{"formula": "Pt_5 on graphene", "case": "lowest-lying isomer found, unreacted with the support", "xc": "rev-vdW-DF2", "remark": "the same calculation in r2SCAN+rVV10 missed its lab check", "cluster binding energy per atom vs. separated adatoms on the surface (positive = bound) [eV]": 1.65, "adatom detachment energy (one atom, final state an isolated adatom) [eV]": 2.51, "formation energy per atom with respect to bulk metal [eV]": 2.38, "fragmentation energy into adsorbed clusters of 3 and 2 atoms [eV]": 3.16}
{"formula": "a-In–Ga–Zn–O with cation ratio In:Ga:Zn = 3:1:2", "case": "Zn atom (bonded to 4 O at 1.91 to 2.15 Å), defect-free, melt-quenched sample 2", "xc": "HSE06 on r2SCAN geometries", "remark": "such values missed their lab check; a learned potential made the glass", "⁶⁷Zn quadrupolar coupling constant C_Q [MHz]": 28.1}
{"formula": "F-covered Si(100)-p(2×1) with all dimers doubly occupied (one F per dimer Si)", "case": "Cl atom (bonded to Si of the surface) of reacted ZrCl4 (split into Cl3FZr (with F from the slab, on F) and Cl (on Si)), adsorption density 0.85 nm⁻²", "xc": "r2SCAN ΔSCF on r2SCAN+rVV10 geometries", "remark": "not checked against measurements; other products may be lower", "chemical shift ΔE_b of the chlorine 2p3/2 binding energy relative to chlorine bonded to zirconium in ZrCl4 vapour [eV]": -0.91, "initial-state contribution to the Cl 2p3/2 core-level shift relative to Cl bonded to Zr in gas-phase ZrCl4 [eV]": 0.74, "electronic relaxation part of the chlorine 2p3/2 XPS shift, referenced to Cl attached to Zr in ZrCl4 vapour [eV]": -1.65}
{"formula": "an isolated pair of neutral Ar and Te atoms", "case": "lowest electronic state found, head-on collision, by centre-of-mass energy", "xc": "scalar-relativistic r2SCAN", "remark": "not checked against measurements", "minimum internuclear distance at a collision energy of 1 eV [Å]": 2.561, "minimum internuclear distance at a collision energy of 3 eV [Å]": 2.079, "minimum internuclear distance at a collision energy of 10 eV [Å]": 1.735, "minimum internuclear distance at a collision energy of 30 eV [Å]": 1.454, "minimum internuclear distance at a collision energy of 100 eV [Å]": 1.142, "minimum internuclear distance at a collision energy of 300 eV [Å]": 0.853}
{"formula": "bare Ir(111) versus amorphous SiO2 with 4.1 OH per nm²", "case": "initial uptake of MoOCl4 with no inhibitor, precursor at 10 Pa", "xc": "transition-state theory on optB88-vdW//r2SCAN+rVV10 (no better than guessing on published processes)", "remark": "r2SCAN+rVV10 missed its lab check on sticking probabilities; first steps on ideal surfaces, not a film's selectivity; one patch of a glass that a learned potential made; the slab has a lower form; this approach missed its lab check on selectivity; uptake on Ir(111) may be too high", "lg of the substrate-to-substrate uptake rate ratio, Ir(111) divided by SiO2, T = 250 °C": 1.1, "lg of the substrate-to-substrate uptake rate ratio, Ir(111) divided by SiO2, T = 400 °C": 1.9, "lg of the substrate-to-substrate uptake rate ratio, Ir(111) divided by SiO2, T = 550 °C": 1.5}
{"formula": "TaSi2", "sg": "P6222", "case": "In_Si at the (0001) stacking fault, rigid-body shift (1/6)[2-1-10]", "xc": "r²SCAN", "indium Bader net charge at the nearest site to the fault plane [e]": 0.04, "d_min(In–X) at the site nearest the fault plane, X = any neighboring atom [Å]": 2.678, "Bader charge of In far from the fault [e]": 0.01, "d_NN(In) far from the fault [Å]": 2.653, "relaxation volume far from the fault [Å^3]": 9.3}
{"formula": "NiSi2", "sg": "Fm-3m", "case": "cleavage on the (111) plane, fluorite-type structure, cut between atomic planes 1.55 Å apart, with Si outermost on both sides", "xc": "r2SCAN+rVV10 on r2SCAN geometries", "remark": "not checked against measurements", "relaxed W_sep (1×1 cell, total for the two surfaces) [J m-2]": 2.76, "unrelaxed work of separation (both surfaces combined) [J m-2]": 2.90, "rigid-block cohesive strength estimated at the separation of maximum traction in r2SCAN [GPa]": 25.6}
{"formula": "(Y_MoV_S) pair in suspended monolayer 2H-MoS2", "xc": "rev-vdW-DF2", "favoured charge state q for E_F in the middle of the gap [e]": -1}
{"formula": "a-In–Ga–Zn–O with cation ratio In:Ga:Zn = 2:1:3", "case": "hydroxyl's O at interstitial H (charge -1; with two electrons trapped on metals)", "xc": "r²SCAN", "remark": "such values missed their lab check; a learned potential made the glass; most sites may ionize in a larger cell; most sites include a lasting rearrangement of the glass; most sites are probably less stable than at charge +1", "¹⁷O C_Q magnitude (mean of 8 sites) [MHz]": 4.30, "minimum absolute nuclear quadrupole coupling constant C_Q of oxygen-17 among 8 sites [MHz]": 1.35, "¹⁷O C_Q magnitude (max of 8 sites) [MHz]": 6.73, "spread (1 s.d.) in the absolute value of the nuclear quadrupole coupling constant C_Q of ¹⁷O among 8 sites [MHz]": 1.95}
{"formula": "bare TiN(100)", "case": "C atom (bonded to 3 H and C) of intact adsorbed EtCOOH, coverage 0.86 per nm²", "xc": "r2SCAN on r2SCAN+rVV10 geometries", "remark": "at best metastable, as a reacted form is lower", "Bader effective charge of carbon in the ground state [e]": 0.04}
{"formula": "reactant complex of the gas-phase reaction Si(CH3)3(NHSi(CH3)3) + C6H5OH → Si(CH3)3(OC6H5) + Si(CH3)3(NH2)", "case": "singlet; second reactant: a molecular model of a phenolic hydroxyl; surface modeled: an oxidised carbon mask, or a resist", "xc": "ωB97M-V//ωB97X-D3(BJ)", "remark": "not checked against measurements", "enthalpy minus the summed enthalpies of the isolated reactants, all at 298 K [kJ/mol]": -31.1}
{"formula": "Al(iPr-amd)(CH3) adsorbed on Co(0001)", "case": "iPr-amd: N,N'-diisopropylacetamidinate", "xc": "rev-vdW-DF2", "minimum adsorbate–surface Al–Co distance [Å]": 2.42, "minimum adsorbate–surface N–Co distance [Å]": 2.23, "longest Al-C bond length in the adsorbate [Å]": 2.43, "r_max(C–C), adsorbate-internal bonds [Å]": 1.53, "longest Al-N bond length in the adsorbate [Å]": 2.00, "longest C-N bond length in the adsorbate [Å]": 1.49}
{"formula": "gas-phase dissociative electron attachment e⁻ + BCl2(OEt) → BCl(OEt)⁻ (as loosely held pieces) + Cl", "xc": "PBE0-D3(BJ)//ωB97X-D3(BJ)", "remark": "not checked against measurements", "E_th (thermochemical, 0 K) [eV]": 4.24}
{"formula": "gas-phase electron-impact dissociative ionization Pt(O2CH) + e⁻ → O2CH⁺ (rearranged) + Pt + 2e⁻", "xc": "CCSD(T)//ωB97X-D3(BJ)", "remark": "not checked against measurements; a ground state's spin is unsure", "E_th (thermochemical, 0 K) [eV]": 10.60}
{"formula": "CH3C(C)C(C)CH(a) → CH3CC(a) + CHCC(a) on the ruthenium (10-11) surface", "xc": "RPBE//rev-vdW-DF2", "remark": "not checked against measurements", "reaction energy relative to isolated adsorbed species, without coadsorbate interactions [eV]": -0.49}
{"formula": "zinc-blende SiGe", "sg": "F-43m", "case": "Si vacancy defect, an ordered alloy, charge -2, spin 1, about C3v symmetry, nucleus: Ge with 3 Si at 2.41 to 2.44 Å, with the most spin, mean of 3 alike", "xc": "r2SCAN on HSE06 geometries", "remark": "the ground state is unsure; the isotropic part lacks core polarization", "⁷³Ge isotropic HF parameter a [MHz]": -103, "anisotropic ⁷³Ge hyperfine coupling constant b (A∥ = a + 2b) [MHz]": -6.15}
{"formula": "reaction Mo((CH3)3CN)2(N(CH3)2)2(NH2)* → Mo((CH3)3CN)2(HN(CH3)2)(N(CH3)2)(NH)* on Mo/N-terminated β-Mo2N(001)", "xc": "rev-vdW-DF2", "remark": "this method puts whole depositions too far uphill", "reaction energy relative to isolated adsorbed species, without coadsorbate interactions [eV]": 0.17}
{"formula": "HfZrO4", "sg": "Pc", "case": "Pt on Hf's site, net spin 1 μB at charge -5 and 0 μB at charge -6", "xc": "DD-r2SCAN", "remark": "it has rearranged away from the named sites; one charge is never the lowest (negative U); an unsure charge correction", "offset ΔQ of the potential energy curve minima for charge states -5 and -6 [amu^½ Å]": 3.51, "largest single-atom relaxation between charge states -5 and -6 [Å]": 0.18}
{"formula": "Ir(CH2CHCH2)3* + H* → Ir(CH2CHCH2)2* + CH3CHCH2* on the Si-terminated IrSi(011) surface (b < a < c)", "xc": "r2SCAN+rVV10//rev-vdW-DF2", "remark": "the same calculation in rev-vdW-DF2 missed its lab check; DFT didn't follow the whole path", "activation energy relative to the separately adsorbed reactants [eV]": 1.09}
{"formula": "aqueous cleavage of the Si-O bond of SiF3-OAs(OH)2 (a cluster model of arsenic-doped oxide) by HF with H3O⁺", "case": "associative route in 1 M pre-associated etchant with 3 extra explicit solvent waters", "xc": "LC-ωPBE-D3(BJ)/SMD//B3LYP-D4", "remark": "this method missed its lab check", "overall free-energy barrier ΔG‡ (25 °C, largest climb from the reactants or any earlier minimum) [kJ/mol]": 36.6, "common logarithm of the transition-state theory (TST) rate per bond per second with 1 molar pre-associated etchant at 25 °C": 6.4}
{"formula": "the gas-phase dissociation PhCHO⁺ → Ph⁺ + HCO", "case": "parent molecule: benzaldehyde", "xc": "ωB97M-V//ωB97X-D3(BJ)", "remark": "not checked against measurements", "energy of dissociation at 0 K [eV]": 2.93}
{"formula": "amorphous TiO2 with 4.1 OH per 100 Å² of surface", "case": "MoO2Cl2 adsorbed on a full inhibitor layer of butylphosphonic acid (bound by BuPO3H2 + OH* → PC4H10O3* + H2O; 3.4 per nm²), less one molecule per cell,, 1.46 nm² supercell, gas pressure 10 Pa", "xc": "transition-state theory on HSE06-D3(BJ)//r2SCAN+rVV10", "remark": "not checked against measurements; one patch of a glass that a learned potential made; the reference layer relaxed to a lower form; with estimated vibrations", "log10 of the equilibrium fractional coverage by the intact molecule at 400 °C, ignoring reactions": -6.8}
{"formula": "NiSi", "sg": "Pnma", "case": "vacancy-assisted Co migration, substitutional on the Ni site, paired with a Ni vacancy, b < a < c setting", "xc": "PBEsol on r2SCAN geometries", "remark": "not checked against measurements; activation energies built on it missed their lab check", "activation energy for migration in the [010] direction [eV]": 2.62, "upper bound on the barrier to 3D long-range migration, E_m [eV]": 2.96, "energy of the highest solute–vacancy exchange transition state above the lowest-energy solute–vacancy pair [eV]": 2.62}
{"formula": "Sn-alloyed BaTiO3 perovskite with 5 Sn on the Ti sublattice per 8 formula units", "case": "one quasi-random cell, stress-free, space group Amm2", "xc": "r2SCAN+rVV10", "remark": "not checked against measurements", "calculated energy gap [eV]": 2.9}